strontium bismuth nitride (Sr$_3$BiN) (#221) by r2SCAN+rVV10 => bulk modulus 49 GPa